At the r2SCAN+rVV10 level, HfO2 with the monoclinic P21/c structure, La acceptors on 6.25% of the cation sublattice, O-site vacancies (1.56%) providing charge compensation (σ = 0, single SQS configuration, Hf30La2O63) (remark: not checked against measurements) shows a Hill bulk modulus of 167 GPa and a Hill shear modulus of 96 GPa.

According to GGA-PBEsol, boron-doped ZrO2 in the polar Pca2_1 phase, B on 12.5% of cation sites with compensating V_O on 3.12% of O sites (σ = 0, single SQS configuration, Zr28B4O62) (remark: not checked against measurements; the polar phase is strongly distorted) has a Hill bulk modulus of 163 GPa and a Hill shear modulus of 72 GPa.

At the HSE level, lead-doped ZrO2 in the polar Pca2_1 phase, Pb on 9.38% of cation sites with compensating V_O on 4.69% of O sites (σ = 0, single SQS configuration, Zr29Pb3O61) (remark: not checked against measurements) shows a Hill bulk modulus of 153 GPa and a Hill shear modulus of 78 GPa.

According to r²SCAN, polar orthorhombic (Pca21) ZrO2 with Y on 6.25% of the cation sites, Ce on 3.12% of the cation sites and compensating vacancies on 1.56% of the O sites (stress-free, one quasi-random Zr29Y2CeO63 cell) (remark: not checked against measurements) has a Hill bulk modulus of 199 GPa and a Hill shear modulus of 95 GPa.

According to r²SCAN, iron-doped ZrO2 in the polar Pca2_1 phase, Fe on 6.25% of cation sites with compensating V_O on 1.56% of O sites (σ = 0, single SQS configuration, Zr30Fe2O63) (remark: not checked against measurements) has a Hill bulk modulus of 197 GPa and a Hill shear modulus of 93 GPa.

According to r²SCAN, Pca2₁ ZrO2 with Y on 12.5% and Ta on 12.5% of the cation sites (σ = 0, single SQS configuration, Zr24Y4Ta4O64) (remark: not checked against measurements) has a Hill bulk modulus of 181 GPa and a Hill shear modulus of 98 GPa.

According to r2SCAN+rVV10, monoclinic (P21/c) ZrO2 with Sc on 12.5% of the cation sites and Ta on 12.5% of the cation sites (stress-free, one quasi-random Zr24Sc4Ta4O64 cell) (remark: not checked against measurements) has a Hill bulk modulus of 169 GPa and a Hill shear modulus of 93 GPa.

According to LDA, vacancy-compensated Al-doped Pca2₁ HfO2 (Al on 6.25% of cation sites, vacancies on 1.56% of O sites) with the dopants filling adjacent cation planes normal to b in turn (unstrained Hf30Al2O63 supercell) (remark: not checked against measurements) has a Hill bulk modulus of 216 GPa and a Hill shear modulus of 106 GPa.

At the r²SCAN level, Al,Y-codoped polar orthorhombic (Pca2_1) ZrO2 with Al on 6.25% and Y on 6.25% of the cation sites and compensating vacancies on 3.12% of the O sites (σ = 0, single SQS configuration, Zr28Al2Y2O62) (remark: not checked against measurements; a more distorted form of the stress-free polar phase is lower) shows a Hill bulk modulus of 181 GPa and a Hill shear modulus of 82 GPa.

At the r2SCAN+rVV10 level, tetragonal (P42/nmc) HfO2 with Al on 12.5% of the cation sites and compensating vacancies on 3.12% of the O sites (stress-free, one quasi-random Hf28Al4O62 cell) (remark: not checked against measurements; the tetragonal cell is distorted, and is tetragonal only on average) shows a Hill bulk modulus of 197 GPa and a Hill shear modulus of 79 GPa.

According to r²SCAN, scandium-doped ZrO2 in the polar Pca2_1 phase, Sc on 18.8% of cation sites with compensating V_O on 4.69% of O sites (σ = 0, single SQS configuration, Zr26Sc6O61) (remark: not checked against measurements; a more distorted form of the stress-free polar phase is lower) has a Hill bulk modulus of 170 GPa and a Hill shear modulus of 68 GPa.

According to r2SCAN+rVV10, Ta-doped monoclinic ZrO2 (P21/c) with 12.5% of cation sites doped and charge-compensating cation vacancies on 3.12% of cation sites (σ = 0, single SQS configuration, Zr27Ta4O64) (remark: not checked against measurements) has a Hill bulk modulus of 164 GPa and a Hill shear modulus of 89 GPa.